Q: What does r2SCAN+rVV10 give for the (011) face of CuHgSCl (space group Pmma, #51) (terminated by Cl over HgS₂)?
A: The perpendicular relaxation of the outermost chlorine atoms away from the slab's central plane is 0.11 Å.

Measurements on CeO2 (Fm-3m) find a mean surface energy of 1.16 J/m² (surface enthalpy, anhydrous surface, averaged over facets, calorimetry on nanoparticles).
Task: estimate the r²SCAN result for the (110) face of ceria (CeO₂) (space group Fm3̄m, #225) (terminated by CeO₂ over CeO₂).
Answer: surface energy γ 1.23 J/m2

Task: estimate the r2SCAN+rVV10 result for Cs₂MnVS₄ (cesium manganese vanadium sulfide) (space group Fddd, #70).
Answer: μ_Mn 3.88 Bohr magnetons and μ_V -0.48 Bohr magnetons

Task: estimate the r2SCAN with HSE06 band edges result for As on the S site in ZnAlAsS (space group R3m, #160) (remark: further charges may be stable).
Answer: unpaired electron number in the q = 0 state 1 and unpaired electron number in the q = -1 state 0.00